tugarinovite (MoO2) / r2SCAN0 / formation energy -2.07 eV atom⁻¹ [lab value: formation enthalpy = -589.5 kJ/mol (298 K)]
Fe2Ni5Al (No. 123) / r2SCAN / maximum local moment m_max 3.04 μB / magnetisation μ0M 1.08 T / absolute DOS spin polarization at EF 52 % / energy gain of the FM state over the most stable alternative spin configuration 18 meV per magnetic atom
NbFeSi (No. 62) / r2SCAN / formation energy -0.56 eV atom⁻¹
BeAl2SiN4 (No. 82) / HSE06 / calculated VBM–CBM gap 4.68 eV
LiSi2O4(OH) (C2/m) / r2SCAN / theoretical density 2.33 g/cm3 / signed distance to the hull of all other phases (positive above) 74 meV per atom / E_coh 5.57 eV atom⁻¹
BaAu (Pnma) / the RPA on the bulk modulus (on r2SCAN's orbitals) / bulk modulus K calculated within the RPA 34.1 GPa
GdOCl (No. 129) / r2SCAN+rVV10 / maximum local moment m_max 6.85 μB / magnetisation μ0M 0.00 T / energy gain of the FM state over the most stable alternative spin configuration -4 meV per magnetic atom
ScRh2Si2 (No. 139), (104)-oriented surface / r2SCAN / surface formation energy 1.80 J/m2
AlRu2O6 (No. 150) / r2SCAN / formation energy -1.70 eV atom⁻¹
Mg3Ni (No. 136) / r2SCAN / formation energy -0.06 eV atom⁻¹
Li2Fe2Si3O10 (No. 1) / r2SCAN+U / modulus of rigidity (G) 33 GPa / Young's modulus (Y) 84 GPa
Y3Pt2Ga9 (No. 71) / r2SCAN / volume 18.3 A^3/atom